DFT results

Compound  Space group  System  Method  Result
cubic PaCoSn  F$\bar{4}$3m, No. 216  temperature: 900, bands: hse06, carriers: holes, doping: 19  AMSET without the carriers' screening of phonons (r2SCAN's bands fitted to HSE06's, with spin-orbit coupling)  p-type Seebeck coefficient S (10¹⁹ cm⁻³, 900 K, AMSET) 412 uV/K; maximum p-type power factor at 900 K from AMSET 77.2 μW/(cm K²); peak thermoelectric power factor (PF) for holes along the most favorable axis calculated with AMSET at 900 K 77.2 μW/(cm K²); best-to-worst-axis S²σ ratio at 900 K from AMSET, at the hole concentration that maximises the best-axis S²σ 1.0; p-type zT_max at 900 K for an assumed κ$_{lat}$ 2.82
rhombohedral Cu$_{4}$Co$_{3}$AlO$_{8}$  R$\bar{3}$m, No. 166  -  r2SCAN+U with the gap of HSE06, with independent particles  film extinction coefficient at 248 nm 1.71; optical constant n of the film at a wavelength of 248 nm 2.77
tetragonal Mg$_{2}$SeS  I$\bar{4}$2d, No. 122  temperature: 300  hybrid DFT (HSE06)  highest principal lattice thermal conductivity at 300 K from the Peierls–Boltzmann equation with the HSE06 hybrid functional 13.90 W/m·K; mean phonon thermal conductivity κ$_{ph}$ at 300 K for isotopically pure material (Boltzmann transport, HSE06) 14.51 W/m·K; 4ph share of the total scattering rate of heat-carrying phonons at 300 K (HSE06 phonon BTE) 8.6 %; Λ at κ$_{cum}$/κ$_{L}$ = 0.5 (HSE06 phonon BTE, 300 K) 101.3 nm; a-axis lattice thermal conductivity at 300 K (BTE, HSE06) 13.90 W/m·K; κ$_{L}$ along b at 300 K (BTE, HSE06) 13.90 W/m·K
LiZn3  Pnma  -  r2SCAN, quasi-harmonic to first order  r²SCAN orientation-averaged coefficient of linear thermal expansion at 300 K 28.8 ppm/°C; r2SCAN-calculated mean Grüneisen constant at 300 K 1.98; r2SCAN thermal pressure coefficient at 300 K 5.40 MPa/K
hexagonal Au$_{3}$Cr$_{7}$O$_{12}$  P6$_{3}$/mcm, No. 193  -  r2SCAN+U  shear modulus 72 GPa; Young's modulus 190 GPa
WRe6Pt  P-6m2  -  DFT (r2SCAN)  density 20.92 g/cc; E$_{coh}$ 7.38 eV per atom; total density of states (TDOS) at E$_{F}$ 0.709 per eV per atom
tetragonal Sr$_{4}$TiNb$_{2}$WO$_{12}$  I4/mmm, No. 139  -  DFT (r2SCAN)  volume per atom 13 Å3/atom
wurtzite gallium antimonide  P6$_{3}$mc, No. 186  gap: G0W0, wavelength: 365, period: 100, width: 30, height: 150  r2SCAN with the gap of G0W0 from r2SCAN, with independent particles  optical constant n of the film at a wavelength of 365 nm 4.55; film extinction coefficient at 365 nm 2.83